Calculated properties

formula; case; theory; result
an isolated pair of neutral N and Sr atoms; lowest electronic state found; scalar-relativistic r²SCAN; "highest occupied one-electron energy level at an internuclear separation of 0.15 Å -4.40 eV; highest occupied one-electron energy level at an internuclear separation of 0.2 Å -4.42 eV; highest occupied one-electron energy level at an internuclear separation of 0.25 Å -3.25 eV; highest occupied one-electron energy level at an internuclear separation of 0.3 Å -4.38 eV; highest occupied one-electron energy level at an internuclear separation of 0.35 Å -4.51 eV; highest occupied one-electron energy level at an internuclear separation of 0.4 Å -3.93 eV"
pair of neutral Ru and Cd atoms in vacuum; most stable electronic state found; scalar-relativistic r²SCAN; "highest occupied one-electron energy level at an internuclear separation of 2.4 Å -4.21 eV; highest occupied one-electron energy level at an internuclear separation of 2.6 Å -4.30 eV"
pair of neutral Cd and Tl atoms in vacuum; most stable electronic state found; scalar-relativistic r²SCAN; "highest occupied one-electron energy level at an internuclear separation of 0.4 Å -3.17 eV; highest occupied one-electron energy level at an internuclear separation of 0.45 Å -5.80 eV; highest occupied one-electron energy level at an internuclear separation of 0.5 Å -5.12 eV; highest occupied one-electron energy level at an internuclear separation of 0.6 Å -2.56 eV; highest occupied one-electron energy level at an internuclear separation of 0.7 Å -3.22 eV; highest occupied one-electron energy level at an internuclear separation of 0.8 Å -4.38 eV"
pair of neutral Ni and Pt atoms in vacuum; most stable electronic state found; scalar-relativistic r²SCAN; "highest occupied one-electron energy level at an internuclear separation of 0.8 Å -4.92 eV; highest occupied one-electron energy level at an internuclear separation of 0.9 Å -4.76 eV; highest occupied one-electron energy level at an internuclear separation of 1 Å -4.53 eV; highest occupied one-electron energy level at an internuclear separation of 1.1 Å -4.64 eV; highest occupied one-electron energy level at an internuclear separation of 1.2 Å -4.41 eV; highest occupied one-electron energy level at an internuclear separation of 1.3 Å -4.26 eV"
pair of neutral Cu and Ga atoms in vacuum; most stable electronic state found; scalar-relativistic r²SCAN; highest occupied one-electron energy level at an internuclear separation of 2 Å -4.67 eV
pair of neutral O and Hg atoms in vacuum; most stable electronic state found; scalar-relativistic r²SCAN; "highest occupied one-electron energy level at an internuclear separation of 1.1 Å -5.71 eV; highest occupied one-electron energy level at an internuclear separation of 1.2 Å -6.00 eV; highest occupied one-electron energy level at an internuclear separation of 1.3 Å -6.25 eV; highest occupied one-electron energy level at an internuclear separation of 1.4 Å -6.42 eV; highest occupied one-electron energy level at an internuclear separation of 1.5 Å -6.48 eV; highest occupied one-electron energy level at an internuclear separation of 1.6 Å -6.46 eV"
an isolated pair of neutral Ca and Sr atoms; lowest electronic state found; scalar-relativistic r²SCAN; "highest occupied one-electron energy level at an internuclear separation of 0.6 Å -3.37 eV; highest occupied one-electron energy level at an internuclear separation of 0.7 Å -3.26 eV; highest occupied one-electron energy level at an internuclear separation of 0.8 Å -3.54 eV; highest occupied one-electron energy level at an internuclear separation of 0.9 Å -4.40 eV; highest occupied one-electron energy level at an internuclear separation of 1 Å -3.91 eV; highest occupied one-electron energy level at an internuclear separation of 1.1 Å -3.59 eV"
pair of neutral Fe and La atoms in vacuum; most stable electronic state found; scalar-relativistic r²SCAN; "highest occupied one-electron energy level at an internuclear separation of 1.3 Å -2.66 eV; highest occupied one-electron energy level at an internuclear separation of 1.4 Å -2.69 eV; highest occupied one-electron energy level at an internuclear separation of 1.5 Å -2.76 eV; highest occupied one-electron energy level at an internuclear separation of 1.6 Å -2.88 eV; highest occupied one-electron energy level at an internuclear separation of 1.8 Å -2.87 eV; highest occupied one-electron energy level at an internuclear separation of 2 Å -3.42 eV"
an isolated pair of neutral Rh and Sb atoms; lowest electronic state found; scalar-relativistic r²SCAN; "highest occupied one-electron energy level at an internuclear separation of 1.4 Å -4.18 eV; highest occupied one-electron energy level at an internuclear separation of 1.5 Å -4.27 eV; highest occupied one-electron energy level at an internuclear separation of 1.6 Å -4.45 eV; highest occupied one-electron energy level at an internuclear separation of 1.8 Å -4.57 eV; highest occupied one-electron energy level at an internuclear separation of 2 Å -4.57 eV; highest occupied one-electron energy level at an internuclear separation of 2.2 Å -4.57 eV"
an isolated pair of neutral N and Ar atoms; lowest electronic state found; scalar-relativistic r²SCAN; "highest occupied one-electron energy level at an internuclear separation of 2.4 Å -7.80 eV; highest occupied one-electron energy level at an internuclear separation of 2.6 Å -8.25 eV; highest occupied one-electron energy level at an internuclear separation of 2.8 Å -8.53 eV; highest occupied one-electron energy level at an internuclear separation of 3 Å -8.70 eV"
pair of neutral Ru and Pb atoms in vacuum; most stable electronic state found; scalar-relativistic r²SCAN; "highest occupied one-electron energy level at an internuclear separation of 1.5 Å -3.88 eV; highest occupied one-electron energy level at an internuclear separation of 1.6 Å -3.91 eV; highest occupied one-electron energy level at an internuclear separation of 1.8 Å -4.31 eV; highest occupied one-electron energy level at an internuclear separation of 2 Å -4.39 eV; highest occupied one-electron energy level at an internuclear separation of 2.2 Å -4.18 eV; highest occupied one-electron energy level at an internuclear separation of 2.4 Å -4.10 eV"
pair of neutral K and Ag atoms in vacuum; most stable electronic state found; scalar-relativistic r²SCAN; "highest occupied one-electron energy level at an internuclear separation of 1.2 Å -3.55 eV; highest occupied one-electron energy level at an internuclear separation of 1.3 Å -3.46 eV; highest occupied one-electron energy level at an internuclear separation of 1.4 Å -3.43 eV; highest occupied one-electron energy level at an internuclear separation of 1.5 Å -3.43 eV; highest occupied one-electron energy level at an internuclear separation of 1.6 Å -3.47 eV; highest occupied one-electron energy level at an internuclear separation of 1.8 Å -3.57 eV"
pair of neutral Ar and Pb atoms in vacuum; most stable electronic state found; scalar-relativistic r²SCAN; "highest occupied one-electron energy level at an internuclear separation of 1.3 Å -3.74 eV; highest occupied one-electron energy level at an internuclear separation of 1.4 Å -3.69 eV; highest occupied one-electron energy level at an internuclear separation of 1.5 Å -3.64 eV; highest occupied one-electron energy level at an internuclear separation of 1.6 Å -3.61 eV; highest occupied one-electron energy level at an internuclear separation of 1.8 Å -3.61 eV; highest occupied one-electron energy level at an internuclear separation of 2 Å -3.67 eV"
pair of neutral H and Rb atoms in vacuum; most stable electronic state found; scalar-relativistic r²SCAN; highest occupied one-electron energy level at an internuclear separation of 2 Å -3.36 eV
pair of neutral Na and P atoms in vacuum; most stable electronic state found; scalar-relativistic r²SCAN; "highest occupied one-electron energy level at an internuclear separation of 0.35 Å -4.55 eV; highest occupied one-electron energy level at an internuclear separation of 0.4 Å -4.83 eV; highest occupied one-electron energy level at an internuclear separation of 0.45 Å -5.35 eV; highest occupied one-electron energy level at an internuclear separation of 0.5 Å -5.45 eV; highest occupied one-electron energy level at an internuclear separation of 0.6 Å -5.69 eV; highest occupied one-electron energy level at an internuclear separation of 0.7 Å -5.19 eV"
pair of neutral He and Sc atoms in vacuum; most stable electronic state found; scalar-relativistic r²SCAN; "highest occupied one-electron energy level at an internuclear separation of 2 Å -3.47 eV; highest occupied one-electron energy level at an internuclear separation of 2.2 Å -3.50 eV; highest occupied one-electron energy level at an internuclear separation of 2.4 Å -3.53 eV; highest occupied one-electron energy level at an internuclear separation of 2.6 Å -3.55 eV; highest occupied one-electron energy level at an internuclear separation of 2.8 Å -3.58 eV; highest occupied one-electron energy level at an internuclear separation of 3 Å -3.60 eV"